Computed values

r2SCAN meta-GGA run on orthorhombic In2PtSr (Cmcm, #63), geometry optimized at the r²SCAN level, axis convention a < c < b finished: ballistic conductance per area (across the (111) plane) = 0.404 ×10¹⁵ S/m²
transition-state theory on optB88-vdW//r2SCAN+rVV10 run on amorphous Si3N4 with 4.3 NH2 and 4.3 NH per nm², reaction N-H* + WF6 → N-WF5* + HF at a full inhibitor layer of acetylacetone (enol) (bound by Hacac + NH2* → C5H7O2* + NH3; 3.4 per nm²), less one molecule per cell,, 1.16 nm² cell, gas at 10 Pa (remark: not checked against measurements; from a constrained structure, not a true saddle; its edge-sharing tetrahedra may be unusually reactive; one patch of a glass that a learned potential made; the slab has a lower form; with estimated vibrations) finished: log10 of the net rate per site in s⁻¹, ignoring competing reactions (250 °C) = -9.1, log10 of the net rate per site in s⁻¹, ignoring competing reactions (400 °C) = -6.8, log10 of the net rate per site in s⁻¹, ignoring competing reactions (550 °C) = -5.4
transition-state theory on ωB97M(2)//PBE0-D3(BJ) run on the gas-phase reaction Ir(C5Me5)(CO)2 + H2 → IrH(CO)2 + C5Me5H (remark: not checked against measurements; the saddle lies below the separated products; oxidative addition wasn't searched) finished: log10 of the rate per molecule in s⁻¹ under 100 Pa of the co-reactant (200 °C) = -16.9, log10 of the rate per molecule in s⁻¹ under 100 Pa of the co-reactant (300 °C) = -12.1, log10 of the rate per molecule in s⁻¹ under 100 Pa of the co-reactant (400 °C) = -9.3
r2SCAN on r2SCAN+rVV10 geometries run on pristine Ru(0001), adsorbed product of the step TaCl5 → TaCl4* + Cl*, surface coverage 0.99 nm⁻² (remark: the product may have lower forms) finished: work function with the adsorbate = 5.02 eV
HSE06 on r2SCAN geometries run on amorphous InGaZnO4 generated with a cooling rate of 270 K/ps, O atom (bonded to 1 In, 1 Ga and 1 Zn; 3.57 Å from the defect) at an O vacancy (charge +2; the missing O was bonded to 2 In and 1 Ga; nearest metals In at 2.6 Å, In at 2.6 Å, Zn at 2.8 Å, In at 2.9 Å and Ga at 3.1 Å) (remark: such values missed their lab check; a learned potential made the glass) finished: quadrupole coupling C_Q of ¹⁷O = 6.59 MHz
PBEsol on rescaled r2SCAN geometries run on cubic cobalt disilicide (Fm-3m, #225), suspended (111)-oriented film, 0.31 nm in thickness,, 3-atomic-layer slab, both surfaces Si-terminated, unrelaxed spacing of 0.77 Å to the subsurface Co layer, T = 300 K, transport along [1-21] (remark: not checked against measurements) finished: ballistic conductance per width (Fermi level shifted by -0.2 eV) = 5.00 G₀/nm, ballistic conductance per width (Fermi level shifted by -0.1 eV) = 4.65 G₀/nm, ballistic conductance per width (Fermi level shifted by +0.1 eV) = 4.05 G₀/nm, ballistic conductance per width (Fermi level shifted by +0.2 eV) = 3.82 G₀/nm
r2SCAN-D4//ωB97X-D3(BJ) run on gaseous SeBr2, name: selenium dibromide (remark: not checked against measurements) finished: vertical ionization energy = 8.76 eV, adiabatic ionization energy = 8.73 eV, vertical electron affinity = 1.22 eV, adiabatic electron affinity = 2.67 eV, anion vertical detachment energy = 3.40 eV
LAK on r2SCAN geometries run on amorphous mixed oxide of indium, gallium and zinc in the atomic proportions 2:1:3, O atom (bonded to 2 In and 1 Zn; to 2 In and 2 Zn without the defect; 3.15 Å from the defect) at an O vacancy holding one H (charge +1; as H on metal; the missing O was bonded to 1 In, 1 Ga and 2 Zn; nearest metals Ga at 1.8 Å, Zn at 2.0 Å, Zn at 2.4 Å, In at 2.6 Å and Zn at 3.5 Å) (remark: such values missed their lab check; a learned potential made the glass) finished: quadrupole coupling C_Q of ¹⁷O = 3.58 MHz
transition-state theory on ωB97M-V//r2SCAN+rVV10 with a CCSD(T) cluster correction run on NH2-covered α-cristobalite SiO2(101) (4.9 groups per 100 Å²), reaction N-H* + Si2Cl6 → N-Si(SiCl3)Cl2* + HCl (first ligand exchange; SiCl3 = trichlorosilyl), A = 1.63 nm² per surface cell (remark: r2SCAN+rVV10 missed its lab check on barriers; a higher saddle may lie on the way; the products lie above the transition state; the surface is metastable, as it has a lower form) finished: log10 of the rate of crossing the barrier in s⁻¹ (from the gas at 1 Torr, per free site, 100 °C) = 4.0, log10 of the rate of crossing the barrier in s⁻¹ (from the gas at 1 Torr, per free site, 200 °C) = 2.8, log10 of the rate of crossing the barrier in s⁻¹ (from the gas at 1 Torr, per free site, 300 °C) = 2.1, log10 of the rate of crossing the barrier in s⁻¹ (from the gas at 1 Torr, per free site, 400 °C) = 1.6, log10 of the rate constant of crossing the barrier in s⁻¹ (from the adsorbed state, 100 °C) = 7.2, log10 of the rate constant of crossing the barrier in s⁻¹ (from the adsorbed state, 200 °C) = 8.4
HSE06 on r2SCAN+rVV10 geometries run on polar orthorhombic (Pca21) ZrO2 with Si on 6.25% of the cation sites, (001) film at -2% biaxial strain, one quasi-random Zr30Si2O64 cell, uniform polarization reversal with oxygen crossing the cation planes, through Pbcm (remark: not checked against measurements) finished: switching barrier = 164.7 meV per formula unit
r2SCAN+rVV10 run on Hf0.5Zr0.5O2 (polar orthorhombic, Pca2_1) co-doped with Al on 12.5% and Ti on 6.25% of cation sites, with charge-compensating vacancies on 3.12% of the O sublattice, zero stress, single Hf13Zr13Al4Ti2O62 SQS cell, homogeneous polarization switching with polar and spacer layers interchanged (remark: not checked against measurements; a more distorted form of the stress-free polar phase is lower) finished: switching barrier = 33.8 meV per formula unit, energy of the reversed state relative to the start, with the dopants left in place = -0.6 meV per formula unit, spontaneous polarization (half the charge switched along c) = 39.7 μC/cm²
LAK on r2SCAN geometries run on N-doped 3C-SiC (F-43m, 4.5×10²⁰ cm⁻³, 0.926% of Si sites substituted), periodic dopant array, charge state q = 0, cell fixed to the undoped r2SCAN lattice, local symmetry 3m, no SOC (remark: not checked against measurements; other states lie between the host-like edges) finished: computed gap between the doped cell's filled and empty bands (at the sampled k-points) = 0.982 eV
RPBE//rev-vdW-DF2 run on reaction TiCpCl* → Ti(Cp)* + Cl* on Al-terminated Al3Ti(110) finished: activation barrier from the adsorbed reactant = 0.28 eV
RPBE + transition-state theory with r2SCAN vibrations run on surface vacancy on fcc Cu(311), ideal, unreconstructed surface (remark: the same calculation in r2SCAN missed its lab check on pure metals' adatoms) finished: log10 of the defect's own diffusion coefficient in cm²/s at 300 °C (along [0-11]) = -6.4, log10 of the surface mass-transport diffusivity δD in cm³/s at 100 °C (along [0-11]) = -19.7, log10 of the surface mass-transport diffusivity δD in cm³/s at 300 °C (along [0-11]) = -16.3, log10 of the surface mass-transport diffusivity δD in cm³/s at 400 °C (along [0-11]) = -15.4
r2SCAN+rVV10 run on wurtzite Al0.75Sc0.25N with 12.5% Zn on the cation sublattice compensated by V_N on 4.17% of N sites, 0 GPa, one Al30Sc12Zn6N46 quasirandom supercell, spatially uniform +P to −P switching through P6_3/mmc finished: volume per cation site (at the transition state) = 21.91 Å³, c/a ratio (at the transition state) = 1.292, computed band gap (at the transition state) = 0.62 eV
rev-vdW-DF2//r2SCAN+rVV10 run on bare W(110), MoCl5 adsorbed on a full inhibitor layer of trimethoxy(propyl)silane (bound by Si(nPr)(OMe)3 → SiC5H13O2* + CH2O* + ½ H2; 2.0 per nm²), less one molecule per cell,, 1.48 nm² cell (remark: not checked against measurements; its electronic state is in doubt; the reference layer relaxed to a lower form) finished: molecular adsorption energy (negative if bound) = -6.25 eV
r2SCAN meta-GGA run on intact In–O bond near the amorphous Al2O3/amorphous InGaZnO4 interface, 3.3 Å into the amorphous InGaZnO4 from interface 2, total charge 0, reaction: In-O + H2O → In-OH + H-O (remark: one path at one site in one model; may include a change elsewhere in the stack; the products have a lower arrangement; only H's modes are counted, with one too many at the saddle; not checked against measurements) finished: zero-point correction to the forward barrier (with hydrogen) = -0.112 eV, zero-point correction to the forward barrier (with deuterium) = -0.080 eV, zero-point correction to the reverse barrier (with hydrogen) = -0.086 eV, zero-point correction to the reverse barrier (with deuterium) = -0.061 eV, zero-point correction to the reaction energy (with hydrogen) = -0.027 eV, zero-point correction to the reaction energy (with deuterium) = -0.019 eV
LDA on r2SCAN+rVV10 geometries run on freestanding (111)-oriented film of cubic ZrO2 (P-43m, 5 cation layers thick), at -3% biaxial strain, bare, held to its symmetry (remark: not checked against measurements; keeps its phase only while its symmetry is held) finished: surface energy (mean of both faces, relative to the equally strained crystal) = 1.13 J/m², energy relative to the bulk monoclinic (P21/c) phase without strain = 383.7 meV per cation, vacuum level at the polarization's positive face minus that at its negative face = -0.47 eV
PBE0-D3(BJ) run on gas-phase reaction B(SiH3)Cl2 → BCl2 + SiH3 finished: B-Si distance to the leaving ligand in the reactant = 2.019 Å, total Wiberg-Mayer bond order to the leaving ligand = 0.97, relaxed force constant of the bond that breaks = 214 N/m, Bader charge on the leaving ligand in the reactant = 0.60 e, electronic dissociation energy to unrelaxed fragments = 361 kJ/mol
HSE06 on r2SCAN geometries run on amorphous mixed oxide of indium, gallium and zinc in the atomic proportions 2:3:1, O atom (bonded to 4 In; 3.19 Å from the defect) at interstitial H (charge -1; as a hydroxyl; nearest metals Ga at 2.3 Å, Ga at 2.4 Å, Ga at 2.5 Å, In at 2.5 Å and In at 2.8 Å) (remark: such values missed their lab check; a learned potential made the glass; it may ionize in a larger cell; metals trap two of the electrons, and in HSE06 such forms are almost never as stable as charge +1; the sign means little, as η is near 1) finished: quadrupole coupling C_Q of ¹⁷O = 2.08 MHz
r2SCAN+rVV10 run on tetragonal (P42/nmc) ZrO2 with Ti on 12.5% of the cation sites, clamped to the polar phase's (111) plane at 0% biaxial strain, in its own lowest orientation, one quasi-random Zr28Ti4O64 cell (remark: the tetragonal cell is distorted, and is tetragonal only on average) finished: mean Bader charge of Ti = 2.34 e, mean Bader charge of Zr = 2.70 e, mean Bader charge of O = -1.33 e
r2SCAN+rVV10 run on hydroxylated monoclinic HfO2(001), with 7.6 bridging OH per nm², reaction O-H* + WF6 → O-WF5* + HF (first ligand exchange), in-plane supercell area of 1.06 nm² (remark: not checked against measurements; other bonds change too) finished: reaction energy (from the separated reactants to the separated products) = -1.72 eV, reaction energy (from the separated reactants to the adsorbed products, before desorption) = -0.81 eV
rev-vdW-DF2//r2SCAN+rVV10 run on clean TiN(100), reaction [C4H3S]* + Ru(EtCp)2 → EtCp* + [C4H3S]Ru(EtCp)* (Ru(EtCp)2 = bis(ethylcyclopentadienyl)ruthenium) at a full inhibitor layer of thiophene (bound by thiophene → C4H3S* + ½ H2; 3.9 per nm²), less one molecule per cell,, A = 1.78 nm² per cell (remark: not checked against measurements; from a constrained structure, not a true saddle) finished: transition-state energy (relative to the separated reactants) = 2.85 eV, activation barrier (from the adsorbed state) = 3.85 eV
DFT-LDA run on wurtzite Zn0.67Mg0.33O alloyed with Ca at 8.33% of the cation sites, relaxed lattice parameters and positions (zero stress), one Zn28Mg16Ca4O48 SQS, no configurational averaging (remark: the same calculation in r2SCAN+rVV10 missed its lab check) finished: optical permittivity perpendicular to c = 3.90, optical permittivity along c = 3.97